Calculated properties

At the r²SCAN+rVV10 level, a surface Mo atom (bonded to 10 Mo, and to 2 O and Ru of the adsorbate; level with the adsorbate-free surface's top heavy atom) beside intact adsorbed Ru(acac)3 on bare Mo(110) (coverage 0.65 per nm²) (remark: partly dissociated, with a bond stretched by over 18%; at best metastable, as a reacted form is lower) shows a minimum bond distance r_min(Mo–Mo) of 2.68 angstrom, an upper end of the Mo–Mo bond-length range of 3.21 angstrom, a shortest Mo–O bond length to the adsorbate of 2.09 angstrom, a longest surface–adsorbate Mo–O bond of 2.17 angstrom and a length of the Mo-Ru bond to the adsorbed species of 2.70 angstrom.